Calculated properties

α-cristobalite SiO₂(101) surface with 4.9 single silanols/nm², etch step (*CH2)(*O)2SiF + CH3F(g) → (*CH2)(*O)SiF2 + *OCH3 (CH3F breaking the Si-O back bond; CH2 in place of one of the site's O neighbours), in-plane cell area of 1.63 nm² by r2SCAN+rVV10 -> ZPE correction to the activation energy from the adsorbed state -0.05 eV, ΔE_ZPE of the transition state vs. separated reactants -0.01 eV, ΔZPE for reactant adsorption 0.04 eV, ΔZPE_rxn (separated reactants → product) 0.11 eV
a 6-atom Mo cluster on bare monoclinic WO3(001), lowest form found, unreacted with the surface by DFT (PBEsol) (remark: the same calculation in r2SCAN+rVV10 missed its lab check; an atom lies within the surface; includes a change of depth between the clusters; rests on an intact structure that is metastable against reacting with the surface) -> reaction energy for dissociation into adsorbed fragments of 3 and 3 atoms -0.41 eV
interstitial Ga in amorphous WO₃, q = +3, average of the lowest-energy sites of the cells by DFT (r2SCAN) (remark: this method missed its lab check; a learned potential made the glass) -> nearest-neighbour distance from Ga 1.83 angstrom
NiCl₂ on Ni-terminated δ-Ni₂Si(100) (b < a < c setting) with 3.8 N(CH₃)₂ nm⁻² preadsorbed, A = 1.05 nm² by r2SCAN+rVV10//rev-vdW-DF2 (remark: the same calculation in rev-vdW-DF2 missed its lab check on clean surfaces; the surface itself rearranges; the layer rearranges into a higher form than its reference, and a lower one may exist) -> E_ad (negative = bound) -3.11 eV, ΔΔE_ads vs. clean surface (positive = weaker binding) 0.58 eV
LaF3(0001), reaction La* + 3 F* + NH3(g) → La vacancy + LaF2(NH2)(g) + HF(g) at a top La atom (originally bonded to 9 F), 1.33 nm² cell by r2SCAN+rVV10 (remark: this method missed its lab check on which materials etch) -> net reaction energy per atom removed 7.87 eV
P21/c ZrO₂ with 3.12% of the cations replaced by Ge and 3.12% by Sn, zero stress, one Zr₃₀GeSnO₆₄ special quasirandom structure (SQS) by DFT (r2SCAN) (remark: not checked against measurements) -> average high-frequency dielectric constant ε_∞ 4.81
substitutional Mn_Al at the coincidence boundary between NiAl (110) and two graphene sheets, one solute atom in 1.04 nm², cells matched 9:20 at the surfaces, in-plane twist 30°, graphene strains 0.8% and -1.2% by r2SCAN+rVV10 (remark: not checked against measurements; an idealized interface, with no sites tried inside the graphene) -> free surface segregation energy, bulk NiAl substitutional site → NiAl fracture surface (negative when surface-bound) 0.04 eV
ferroelectric orthorhombic HfO₂, C-C pair (C_O–C_O), charge -1, spin 1/2, on the O site with 4 Hf at a mean 2.18 Å and the O site with 4 Hf at a mean 2.18 Å, about C1 symmetry, nucleus: Hf with 6 O at 2.03 to 2.86 Å and 2 C at 2.16 to 2.19 Å, 2.19 Å from the atom with the most spin by PBEsol on HSE06 geometries (remark: the electron may be partly the host's own) -> spin-up minus spin-down electron count in the atom's Voronoi cell 0.010 electrons